Computed values

Task: estimate the DFT (PBEsol) result for La<sub>2</sub>Ce<sub>4</sub>CoSn<sub>2</sub> in Amm2.
Answer: mean distance from Ce to its 2 nearest neighbours 3.033 Å